First-principles data

[PBEsol] K2Sc6Te9 [P-62m]: phonon-limited resistivity at 300 K along the best direction = 43.06 μΩ cm, ratio of the highest to the lowest resistivity by direction = 12.01, phonon-limited resistivity at 77 K by Ziman's formula = 10.23 μΩ cm, rise of the phonon-limited resistivity with temperature at 300 K = 0.359 % per K, Drude lifetime of the electrons at 300 K = 16.3 fs, plasma energy in PBEsol = 2.20 eV
[PBEsol] B20Sc11Tl2 [P-6m2]: phonon-limited resistivity at 300 K along the best direction = 9.88 μΩ cm, ratio of the highest to the lowest resistivity by direction = 5.43, phonon-limited resistivity at 77 K by Ziman's formula = 1.31 μΩ cm, rise of the phonon-limited resistivity with temperature at 300 K = 0.471 % per K, Drude lifetime of the electrons at 300 K = 15.4 fs, plasma energy in PBEsol = 4.84 eV